compound & space group & system & theory & result \\
\hline
ordered FeSi₀.₅Ge₀.₅ & P4/mmm & - & HSE06 & theoretical E_gap 0.00 eV \\
Mo₂YLaN₆ & Pm & +2.4% [001] uniaxial strain & r2SCAN & total (electronic + ionic) dielectric constant 24.4 \\